compound & case & functional & remark & total spin magnetisation in charge state 0 [μ_B] \\
\hline
Sn_Ga with added H near the a-Al$_2$O$_3$/a-InGaZnO$_4$ interface & 2.5 Å deep in a-InGaZnO$_4$, measured from interface 2 & HSE06 & one site in one model & 0.00 \\